Computed values

hybrid DFT (HSE06) predicts that NaErTe₂ in R3̄m has a net moment of 0.70 μB/atom.

mBEEF predicts that ZrRh₆Al in P4/mmm (under biaxial strain of -2% in the (001) plane) has a density of states within about 0.2 eV of the Fermi level of 0.729 states/eV per atom.

hybrid DFT (HSE06) predicts that CsPCl6 in F-43m has a Poisson's ratio (Hill average) of 0.350, a longitudinal speed of sound in a polycrystal of 1.737 km/s, a transverse speed of sound in a polycrystal of 0.834 km/s and an elastic Debye temperature of 84.89 K.

HSE06+D3 gives C₁₃H₁₀N₄Te₅ in C2 a shortest distance from C to its first shell of neighbours of 1.082 Å and a longest distance from C to its first shell of neighbours of 1.418 Å.

rev-vdW-DF2 gives Pt₃Se₄Te₂ in Cm a density of states within about 0.2 eV of the Fermi level of 0.345 states/eV per atom.

DFT-PBEsol predicts that Ti₄WCu₃ in P4/mmm has a density of states within about 0.2 eV of the Fermi level of 1.000 states/eV per atom, a spin polarisation near the Fermi level of -0.26 % and a largest spin moment on one atom of 0.487 μB.

PET-OMat-S (machine-learned potential) predicts that Ti3Nb3Pt2 in Pmm2 has an energy of formation of -0.55 eV/atom.

MACE-MPA-0 (machine-learned potential) predicts that HfTi₂Cr₂N₅ in R3m (ordered R3m structure with 20% unlike-atom pairs) has an energy relative to the R-3m order of 8.617 meV/atom.

vdW-DF-C09 gives Zr3CuP in Cmcm (remark: doubtful: it includes the strain energy of another functional's geometry) an energy of formation of -0.62 eV/atom.

optB88-vdW gives Ba₂GaO₃Br in P4/nmm (keeping the Ba₂InO₃Br lattice) a calculated smallest direct gap of 1.446 eV.

DFT (r2SCAN) gives Al₃NiRu in P3m1 a calculated band gap of 0.00 eV.

evGW0@r2SCAN gives KPF6 in R-3 (+5.4% shear strain between [0001] and [11-20]) a calculated band gap of 13.18 eV.

PBEsol+DMFT predicts that YMn₂O₆ in P3̄1m has a largest lasting moment of a d shell in the paramagnet of 2.380 μB and a largest instantaneous moment of a d shell of 2.763 μB.

optB88-vdW predicts that C₂I₄O₂Pt₂ in C2/c (under biaxial strain of -2.25% in the (001) plane) (remark: doubtful) has a hole mass (harmonic mean over directions) of 2.337 m_e.

rev-vdW-DF2 gives In₂Ga₄SeS₅ in Cm ([010]–[100] shear strain: +3.6%) a mean electron mass of 0.15 m_e.

hybrid DFT (HSE06) gives BaPtO₃ in Cmcm (keeping the SrPtO₃ lattice) a calculated band gap of 2.56 eV.